{"formula": "Ag2Cu2Al3", "sg": "I4mm", "case": "+1% biaxial strain in the (001) plane", "xc": "r2SCAN meta-GGA", "a-axis length [angstrom]": 3.208, "c-axis lattice parameter [angstrom]": 19.92, "volumetric mass density [g/cm³]": 6.868, "mean nearest-neighbour (NN) spacing [angstrom]": 2.589, "minimum first-shell coordination distance d_min of Cu [angstrom]": 2.478, "maximum first-shell Cu–neighbour separation r_max [angstrom]": 2.767}
{"formula": "hexagonal Pd2Si", "case": "+2.4% [1-100] uniaxial strain", "observed": "unstrained Pd2Si (C22, P-62m): a = 6.48, c = 3.42 Å; unstrained Pd2Si (P-62m): density 9.59 g/cm³", "xc": "r2SCAN meta-GGA", "a-axis length [angstrom]": 6.583, "c-axis lattice parameter [angstrom]": 3.456, "volumetric mass density [g/cm³]": 9.391, "mean nearest-neighbour (NN) spacing [angstrom]": 2.467, "minimum first-shell coordination distance d_min of Pd [angstrom]": 2.408, "maximum first-shell Pd–neighbour separation r_max [angstrom]": 2.855}
{"formula": "Li6CO", "sg": "P-6m2", "xc": "DFT (PBE)", "a-axis length [angstrom]": 3.704, "c-axis lattice parameter [angstrom]": 6.570, "volumetric mass density [g/cm³]": 1.482, "mean nearest-neighbour (NN) spacing [angstrom]": 2.094}
{"formula": "WO3", "sg": "P-421m", "case": "+1.5% biaxial strain in the (001) plane", "observed": "unstrained WO3 (P21/c): density 7.16 g/cm³", "xc": "DFT (PBE)", "a-axis length [angstrom]": 7.749, "c-axis lattice parameter [angstrom]": 3.839, "volumetric mass density [g/cm³]": 6.680, "mean nearest-neighbour (NN) spacing [angstrom]": 1.800, "minimum first-shell coordination distance d_min of W [angstrom]": 1.796, "maximum first-shell W–neighbour separation r_max [angstrom]": 2.103}
{"formula": "ordered W0.5Mo0.5O3", "sg": "Pmm2", "case": "at a pressure of 20 GPa", "xc": "DFT (PBE)", "a-axis length [angstrom]": 3.700, "b-axis length [angstrom]": 7.339, "c-axis lattice parameter [angstrom]": 3.815, "volumetric mass density [g/cm³]": 6.024, "mean nearest-neighbour (NN) spacing [angstrom]": 1.799, "maximum first-shell W–neighbour separation r_max [angstrom]": 1.867}
{"formula": "ordered Si0.5Ge0.5", "sg": "P3m1", "xc": "DFT (PBEsol)", "a-axis length [angstrom]": 3.922, "c-axis lattice parameter [angstrom]": 25.73, "volumetric mass density [g/cm³]": 3.904, "mean nearest-neighbour (NN) spacing [angstrom]": 2.389, "shortest Si nearest-neighbor distance [angstrom]": 2.342}
{"formula": "27R-SiC", "case": "+2.4% [1-100] uniaxial strain", "observed": "unstrained SiC (27R, R3m): a = 3.08, c = 68 Å, density 3.21 g/cm³", "xc": "DFT (PBEsol)", "a-axis length [angstrom]": 3.130, "c-axis lattice parameter [angstrom]": 67.85, "volumetric mass density [g/cm³]": 3.169, "mean nearest-neighbour (NN) spacing [angstrom]": 1.891, "minimum first-shell coordination distance d_min of Si [angstrom]": 1.890, "maximum first-shell Si–neighbour separation r_max [angstrom]": 1.912}
{"formula": "ordered PtGe0.5Si0.5", "sg": "Pmc2_1", "case": "(001)-plane biaxial strain: +1%", "xc": "DFT (PBEsol)", "a-axis length [angstrom]": 3.690, "b-axis length [angstrom]": 6.083, "c-axis lattice parameter [angstrom]": 5.603, "volumetric mass density [g/cm³]": 12.96, "mean nearest-neighbour (NN) spacing [angstrom]": 2.441, "minimum first-shell coordination distance d_min of Ge [angstrom]": 2.495}